DFT results

Cr6GaAl (Pm-3) by DFT-r2SCAN → magnetic moment per atom 0.0 μB/atom
TlMnSe2 (R-3m) by DFT-r2SCAN → color coordinate L* 60, CIELAB a* 3, CIELAB b* -3, chroma (C*ab) 4
Cs2CdBrCl3 (Immm) by r²SCAN + SOC → spin splitting of the valence band 0.00 meV, valence-band spin-splitting strength αv 0.00 eV Å, conduction-band spin splitting Δc 0.00 meV, conduction-band spin-splitting coefficient α 0.00 eV Å
Ca4Ag3Sn (Pmm2) by DFT-r2SCAN → bare plasma frequency ωpl 3.51 eV, rms electron group velocity at EF 4.98 ×10⁵ m/s, resistivity–mean free path product (ρλ) 22.0 ×10⁻¹⁶ Ω m², minimum unscreened plasma frequency 2.57 eV, largest principal plasma frequency 4.49 eV, resistivity–mean free path product along the best axis 14.1 ×10⁻¹⁶ Ω m²
FeCoIrAl (F-43m) by DFT-r2SCAN → color coordinate L* 82, CIELAB a* -9, CIELAB b* 3, chroma (C*ab) 9
K6AgF12 (R-3) by DFT-r2SCAN → effective mass of conduction electrons within the a–b plane 15 m0, electron effective mass along [001] 12 m0
La2AgAl5 (Cmcm) by DFT-r2SCAN → average Bader volume per La atom 23.9 Å³, average Bader volume per Ag atom 30.3 Å³, average Bader volume per Al atom 20.2 Å³
Ba3Au2 (R-3m) by r²SCAN+rVV10 → bare Drude plasma energy 1.95 eV, lowest unscreened intraband plasma energy over electric-field directions 1.68 eV, lowest-energy plasmon 3.22 eV, width of the transparent window on the high-energy side of the plasmon 0.63 eV, LSPR quality factor −ε′/ε″ (λ = 633 nm) 1.1, percentage of solar radiation absorbed by an opaque slab 36 %